Calculated properties

We ran r2SCAN0 on Mg15NiO16 (P42/mmc) and found that its volume per atom is 9.2 Å3/atom.